Q: What does r2SCAN give for an O atom (bonded to 1 Ga and 3 Zn; 2.79 Å from the defect) at interstitial H (charge -1; as H on metal; nearest metals In at 1.8 Å, Zn at 2.0 Å, Ga at 2.9 Å, Ga at 3.0 Å and Ga at 3.2 Å) in non-crystalline InGaZnO4 (remark: not checked against measurements; a learned potential made the glass; usually not the lowest form at this charge; includes a lasting rearrangement of the glass; without the cell's charged background, about 0.2 eV higher per unit of positive charge; with the core hole its sign may differ)?
A: The initial-state ΔBE(O 1s) vs. the O mean in the defect-free film is 0.29 eV and the initial-state ΔBE(O 1s) vs. the same atom without the defect is -0.06 eV.